Calculated properties

Compound, Symmetry, Case, Theory, Remark, Result
SnGe, No. 8, -, SCAN, -, electronic DOS in a window of about ±0.4 eV centered on the Fermi energy 0.125 states/eV per atom
cubic CsPbBr3, No. 221, "uniaxially strained by +2% along [110], zero transverse strain", CHGNet 0.3.0 (machine-learned potential), without LO-TO splitting, highest Γ-point phonon frequency 93 1/cm
Ru2HgSi, No. 123, -, GGA-PBEsol, -, electronic DOS in a window of about ±0.2 eV centered on the Fermi energy 1.077 states/eV per atom; average vF 3.144 10⁵ m/s
MoSSe, No. 164, +1.5% strain applied along the [0001] axis, PET-OMAD-S+D3(BJ) (machine-learned potential), -, energy relative to the unstrained structure 0.988 meV/atom; uniaxial tensile stress (negative in compression) 1.159 GPa
KAgGeF6, No. 216, -, r²SCAN, -, cell volume per atom 16.5 Å3/atom
NaLiTaNbO6, No. 146, -, SevenNet-l3i5+D3(BJ) (machine-learned potential), -, cell volume per atom 11.5 Å3/atom
Hf3ZrN4, Cmmm, -, GGA-PBEsol, -, a 6.374 Å; unit-cell edge length b 9.015 Å; lattice parameter c 3.186 Å; crystallographic density Dx 12.38 g/cm³; average distance from each atom to its closest neighbor 2.238 Å; d_min(N–first shell) 2.223 Å
BaPbZr2O6, No. 25, +1% strain applied along the [001] axis, PBE0@PBE, -, computed Eg 5.59 eV
YbSi, No. 63, +3% biaxial strain parallel to (100), GGA-PBE, -, avg. in-plane stress (+ = tension) 3.091 GPa
Pb2ZrHfO6, No. 160, +1.6% strain applied along the [0001] axis, r²SCAN, -, hole effective mass mh* harmonically averaged over directions 0.906 mₑ; energy relative to the unstrained structure 1.707 meV/atom; uniaxial tensile stress (negative in compression) 2.592 GPa
Heusler MgNi2In, Fm-3m, -1.5% biaxial strain in the (001) plane, r²SCAN, -, electronic DOS g(EF) 0.601 states/eV per atom; average vF 5.846 10⁵ m/s
Zr4Ti3N7, No. 12, -2% biaxial strain parallel to (001), GGA-PBEsol, -, a 13.39 Å; unit-cell edge length b 3.054 Å; lattice parameter c 7.741 Å; crystallographic density Dx 6.846 g/cm³; average distance from each atom to its closest neighbor 2.137 Å; d_min(Ti–first shell) 2.092 Å
Ca4NiMoO8, Cmmm, -, r²SCAN, -, net spin moment 0.00 μB per atom
MoN, No. 194, -3% strain applied along the [0001] axis, GGA-PBE, -, electronic DOS in a window of about ±0.2 eV centered on the Fermi energy 0.403 states/eV per atom; uniaxial tensile stress (negative in compression) -19.97 GPa
Mg2ZrGeO6, No. 146, -, GGA-PBE, -, cell volume per atom 10.9 Å3/atom
InGa3N4, No. 156, +1% biaxial strain parallel to (0001), GGA-PBE, -, cell volume per atom 13.0 Å3/atom